First-principles data

Within HSE06 on r²SCAN+rVV10 geometries, Ruddlesden-Popper Sr5Ti4O13 with 1 La for Sr and 1 Al for Ti in 2 formula units (lowest arrangement found, stress-free, space group C2) (remark: not checked against measurements) is found to have a calculated VBM–CBM gap of 3.18 eV.
tetragonal (P42/nmc) ZrO2 with Ba on 6.25% of the cation sites and Nb on 12.5% of the cation sites (stress-free, one quasi-random Zr26Nb4Ba2O64 cell) was studied in r²SCAN+rVV10 (remark: not checked against measurements; the tetragonal cell is distorted, and is tetragonal only on average), where its calculated VBM–CBM gap (counting any defect levels) equals 3.35 eV.
Within HSE06 on r²SCAN+rVV10 geometries, polar orthorhombic (Pca21) Hf0.5Zr0.5O2 with Ce on 12.5% of the cation sites ((001) film at -2% biaxial strain, one quasi-random Hf14Zr14Ce4O64 cell, uniform polarization reversal with the polar and spacer layers swapping roles) is found to have a calculated VBM–CBM gap (at the transition state) of 4.11 eV.
tetragonal (P42/nmc) Hf0.25Zr0.75O2 with La on 6.25% of the cation sites and compensating vacancies on 1.56% of the O sites (stress-free, one quasi-random Zr23Hf7La2O63 cell) was studied in HSE06 on r²SCAN+rVV10 geometries (remark: not checked against measurements), where its calculated VBM–CBM gap (counting any defect levels) equals 5.57 eV.